First-principles data

monoclinic MgZn3S2Te2 (C2), +1.6% axial strain along [100] at fixed cross-section / HSE06 / computed minimum direct band gap 2.554 eV / strain energy per atom 1.700 meV per atom / σ (uniaxial, tension positive) 1.349 GPa
hexagonal MgGe5 (P-62m) / SevenNet-0 (machine-learned potential) (remark: without LO-TO splitting) / top zone-centre optical mode 162 cm⁻¹
K2NiF4-type rubidium tetrafluorozincate (I4/mmm) / TASK / computed bandgap 7.0 eV
Rh3Cu6InSn2 (C2/m), +4.5% shear strain between [010] and [100] / HISS / computed bandgap 0.0 eV
monoclinic TiMo2SnS8 (P2/m) / LDA / magnetic moment per atom 0.0 μ_B/atom
orthorhombic Mn2FeCoNi8 (Fmmm) / PBEsol (remark: not the ground state) / average DOS within approximately ±0.4 eV of the Fermi level 1.314 states/eV per atom / spin polarization near E_F 2.26 % / G_H 103.3 GPa / E_VRH 262.4 GPa / ω_max(Γ) of the simulation cell 304.6 cm⁻¹ / largest single-site spin moment (m_max) 2.712 μB
trigonal zinc sulfide (P3m1), (0001) in-plane biaxial strain of +2.4% / LDA / computed bandgap 1.7 eV [measured: unstrained ZnS (sphalerite, F-43m): band gap 3.6 eV (at Γ)]
CsCdSb (P63/mmc) / TM / m_e* 0.03 m₀
monoclinic RbNaMgO2 (C2/c), under 15 GPa pressure / PBEsol (remark: without LO-TO splitting) / top zone-centre optical mode 708 cm⁻¹
MnCo (Pmma), +0.5% biaxial strain in the (001) plane / MEAM (force field) / min. optical phonon freq. at Γ (imag. as negative) 124.9 cm⁻¹
rhombohedral Ta2WB6 (R-3m) / AM05 / average DOS within approximately ±0.2 eV of the Fermi level 0.397 states/eV per atom
tetragonal Ca2InGaN2 (P4mm) / PET-OMat-S (machine-learned potential) / V/N 17 Å^3/atom
monoclinic Zn4AsPN6 (Cm) / HSE06 / computed bandgap 3.5 eV
orthorhombic zirconium molybdate, uniaxial strain ∥ [001]: -2% / HSE06 / computed bandgap 4.6 eV
tetragonal Mg2BeHgTe4 (P-42m) / LDA (remark: doubtful: it includes the strain energy of another functional's geometry) / mixing enthalpy with respect to P-43m Be3HgTe4 and P-43m Mg3HgTe4 11.55 meV per atom
V2IrC (R3m) / MS2 (remark: doubtful: it includes the strain energy of another functional's geometry) / formation energy per atom -0.5 eV atom⁻¹
tetragonal CsRbLi2Te2 (P4mm) / r²SCAN / m_e* 0.27 m₀
cubic NiAuTe (F-43m) / WC / computed bandgap 0.0 eV
orthorhombic Ta5Pd (Cmmm) / TM / average DOS within approximately ±0.2 eV of the Fermi level 0.882 states/eV per atom
tetragonal KCdF2Br (P4/mmm) / HSE06 / formation energy per atom -2.1 eV atom⁻¹
tetragonal MgInAlTe4 (I-4) / PBEsol / formation energy per atom -0.5 eV atom⁻¹
triclinic Hg2InAlI4 (P1), (001) in-plane biaxial strain of +0.75% / LDA / V/N 35 Å^3/atom
LiCdInSe3 (Cm), +1.2% biaxial strain in the (001) plane / LDA / V/N 26 Å^3/atom
SrP4 (P21/c) / PBEsol / V/N 25 Å^3/atom
orthorhombic TaWMo2 (Cmmm) / HISS / V/N 16 Å^3/atom
trigonal BaCa2Sb2 (P-3m1) / GLLB-SC / computed minimum direct band gap 2.880 eV
orthorhombic CoAl3 (Cmcm), with the lattice vectors of AgAl3 / HSE06 / average DOS within approximately ±0.2 eV of the Fermi level 0.345 states/eV per atom
BaAlGaO4 (P1) / r²SCAN / V/N 15 Å^3/atom
monoclinic RhGaBr6 (C2) / r2SCAN+D3(BJ) / min. optical phonon freq. at Γ (imag. as negative) 73.00 cm⁻¹
Al3NPAs (P3m1) / PBEsol (remark: without LO-TO splitting) / top zone-centre optical mode 679 cm⁻¹
tetragonal LaYAg2 (P4/mmm) / PET-OMat-S (machine-learned potential) / V/N 26 Å^3/atom
Ga2Al3BN2As4 (Cm) / PET-MAD-S 1.6 (machine-learned potential) / formation energy per atom -0.3 eV atom⁻¹